First-principles data

r2SCAN gives hexagonal CaZnOSe (P63mc, #186) a heat of formation of -2.01 eV/atom. PBE predicts that AgHgVO4 (C2) has a heat of formation of -1.27 eV/atom.